DFT results

In segregant at the O-terminated Cu(111)/SiO$_{2}$(0001) coincidence interface (SiO$_{2}$ as α-quartz), most stable site, one solute atom per 0.66 nm², matched at 4:1 surface cells, rotated by 0°, SiO2 strained by 2.8% and 2.8% | r2SCAN meta-GGA (remark: an idealized interface, with no sites tried inside the SiO2) | shortest In–O interatomic distance involving the solute 2.07 Å | shortest In–Cu interatomic distance involving the solute 2.44 Å | Q$_{Bader}$(In solute) 1.37 e | V$_{Vor}$(In solute) 13.2 Å3